Simulation summary

When an F atom (in ClF2; bonded to Cl; F-Cl 1.65 Å) of reacted ClF3 (split into ClF2 (on O) and F (on Hf)) on fluorinated (001) surface of monoclinic HfO2 with a bridging F coverage of 7.6 nm⁻² (adsorbed at a surface density of 0.95 × 10¹⁴ per cm²) is calculated with r²SCAN on r²SCAN+rVV10 geometries (remark: one of several forms of this termination; the surface is metastable, as it has a lower form; other products may be lower; less sure, as electrons probably drifted into a level that the hole pulls down), the q_Bader(F) with the core hole (hole charge included) is 0.12 e and the core-hole-induced increase in the adsorbate's Bader electron count (overestimates CT) is 0.28.